Computed values

We ran r2SCAN+rVV10 on PbSnS2 in P2_1/m, #11 and found that its mass density is 6.39 g/cm^3, its energy relative to competing phases is 15 meV/atom and its cohesion energy is 3.76 eV/atom. Experiment gives PbSnS2 (teallite, Pnma) a density of 6.36 g/cm³ (measured specific gravity). When the PbGe2O6(01-11) surface in P321, #150 is calculated with r²SCAN, the surface energy is 1.28 J m⁻².